We ran DFT (r2SCAN) on Sr3Au2Sn2 (C2/m, no. 12) and found that its ΔHf is -0.78 eV atom⁻¹.